First-principles data

At the the Bethe-Salpeter equation (on r2SCAN's bands, from HSE06's gap) level, monoclinic RbBeSbF$_6$ (P2$_1$, monoclinic) (gap: HSE06) shows an E$_{opt}$ (lowest bright exciton, band gap from HSE06) of 4.77 eV.
According to the Bethe-Salpeter equation (on r2SCAN's bands, from HSE06's gap), rhombohedral PbGeF$_6$ (R$\bar{3}$, rhombohedral) (gap: HSE06) has an E$_{opt}$ (lowest bright exciton, band gap from HSE06) of 6.25 eV.
According to the Bethe-Salpeter equation (on r2SCAN's bands, from HSE06's gap), tetragonal aluminum phosphate (I$\bar{4}$, tetragonal) (gap: HSE06) has an E$_{opt}$ (lowest bright exciton, band gap from HSE06) of 7.51 eV.
According to the Bethe-Salpeter equation (on r2SCAN's bands, from HSE06's gap), Li2SiO3 (C2221) (gap: HSE06) has an E$_{opt}$ (lowest bright exciton, band gap from HSE06) of 6.44 eV.
According to the Bethe-Salpeter equation (on r2SCAN's bands, from HSE06's gap), AgAuF4 (I4/mcm) (gap: HSE06) has an E$_{opt}$ (lowest bright exciton, band gap from HSE06) of 2.15 eV.
At the the Bethe-Salpeter equation (on r2SCAN's bands, from HSE06's gap) level, orthorhombic KSr$_2$ScSe$_4$ (Cmmm, orthorhombic) (gap: HSE06) shows an E$_{opt}$ (lowest bright exciton, band gap from HSE06) of 2.33 eV.
At the the Bethe-Salpeter equation (on r2SCAN's bands, from HSE06's gap) level, cubic potassium thioantimonate (I$\bar{4}$3m, cubic) (gap: HSE06) shows an E$_{opt}$ (lowest bright exciton, band gap from HSE06) of 2.81 eV.
According to the Bethe-Salpeter equation (on r2SCAN's bands, from HSE06's gap), hexagonal CsLuO$_2$ (P6$_3$/mmc, hexagonal) (gap: HSE06) has an E$_{opt}$ (lowest bright exciton, band gap from HSE06) of 4.08 eV.
At the the Bethe-Salpeter equation (on r2SCAN's bands, from HSE06's gap) level, tetragonal KSr$_2$I$_4$Br (I4/mcm, tetragonal) (gap: HSE06) shows an E$_{opt}$ (lowest bright exciton, band gap from HSE06) of 3.95 eV.
According to the Bethe-Salpeter equation (on r2SCAN's bands, from HSE06's gap), ThTl₂F₆ (P-62m, #189) (gap: HSE06) has an E$_{opt}$ (lowest bright exciton, band gap from HSE06) of 4.02 eV.
At the the Bethe-Salpeter equation (on r2SCAN's bands, from HSE06's gap) level, β-lithium orthovanadate (gap: HSE06) shows an E$_{opt}$ (lowest bright exciton, band gap from HSE06) of 3.31 eV.
At the the Bethe-Salpeter equation (on r2SCAN's bands, from HSE06's gap) level, hexagonal CaHg$_2$F$_6$ (P$\bar{6}$2m, hexagonal) (gap: HSE06) shows an E$_{opt}$ (lowest bright exciton, band gap from HSE06) of 3.34 eV.